{"formula": "SnHfS₂Se₂", "case": "freestanding sheet", "xc": "DFT-HSE06", "E_vac − E_VBM [eV]": 6.29}
{"formula": "WMo₂S₄TeSe", "case": "freestanding sheet, -1.5% biaxial strain in its plane", "xc": "LAK", "remark": "doubtful", "E_vac − E_VBM [eV]": 5.21}
{"formula": "ordered Ge₀.₅Sn₀.₅SSe", "case": "freestanding sheet, -1.2% biaxial strain in its plane", "xc": "PBE+D3(BJ)", "E_vac − E_VBM [eV]": 5.66}
{"formula": "PbFI", "case": "sheet, -0.75% biaxial strain in its plane", "xc": "vdW-DF-cx", "E_vac − E_VBM [eV]": 6.46}
{"formula": "Sn₂PtSSe₅", "case": "freestanding sheet, +4.5% biaxial strain in its plane", "xc": "DFT-PBEsol", "remark": "doubtful", "E_vac − E_VBM [eV]": 6.06}
{"formula": "TiS₂", "case": "freestanding sheet", "xc": "DFT-HSE06", "E_vac − E_VBM [eV]": 6.20}
{"formula": "GeP", "case": "freestanding sheet, -1% biaxial strain in its plane", "xc": "PBE0@PBE", "E_vac − E_VBM [eV]": 6.32}
{"formula": "Sb₂SeTe₂", "case": "freestanding sheet, +3.6% biaxial strain in its plane", "xc": "r²SCAN+D3(BJ)", "remark": "doubtful", "E_vac − E_VBM [eV]": 5.29}
{"formula": "BiSbSe3", "case": "sheet, +1% biaxial strain in its plane", "xc": "DFT-PBEsol", "E_vac − E_VBM [eV]": 5.68}
{"formula": "CrGeTe₃", "case": "freestanding sheet, on the lattice of CrSiTe3", "xc": "HSE03", "E_vac − E_VBM [eV]": 4.96}
{"formula": "BiSbTe3", "case": "sheet", "xc": "DFT-PBE", "E_vac − E_VBM [eV]": 5.23}
{"formula": "MoSe2", "case": "sheet, +2% uniaxial strain in its plane, at right angles to a shortest lattice vector", "xc": "DFT-PBEsol", "E_vac − E_VBM [eV]": 5.40}